Calculated properties

formula & functional & remark & activation barrier with respect to the separately adsorbed reactants [eV] \\
\hline
reaction CH$_3$C(O)CHCHCHCH* + O* → CH$_3$C(O)CHCHCHC* + OH* on the Ru(0001) surface & r2SCAN+rVV10//rev-vdW-DF2 & the same calculation in rev-vdW-DF2 missed its lab check; close to its periodic image, so may depend on the cell's size & 1.55 \\
cyclo[CCCHCH(O)CHCH]* + O* → cyclo[CCCCHCH(O)CH]* + OH* on Mo(110) & r2SCAN+rVV10//rev-vdW-DF2 & the same calculation in rev-vdW-DF2 missed its lab check & 2.20 \\